{"compound": "ZnO", "system": "F–vacancy defect pair (F_O–Va_Zn), charge -1, atom: Zn with 3 O at 1.93 to 1.95 Å and 1 F at 2.04 Å, 2.0 Å from the defect", "method": "r²SCAN", "ground-state Bader charge of Zn [e]": 1.30, "Zn Bader charge variation ΔQ with respect to the perfect lattice [e]": 0.03}
{"compound": "bare, unpassivated amorphous InGaZnO₄", "system": "surface Zn atom (bonded to 3 O, and to C of the adsorbate; 0.9 Å below the adsorbate-free surface's top heavy atom) beside intact adsorbed GaEt3, at a coverage of 0.86/nm²", "method": "r2SCAN on r2SCAN+rVV10 geometries", "remark": "one small patch, and a learned potential made the glass; partly dissociated, with a bond stretched by over 18%; at best metastable, as a reacted form is lower", "ground-state Bader charge of Zn [e]": 1.16, "Bader atomic charge q(Zn) in the core-hole final state, hole charge counted [e]": 1.72}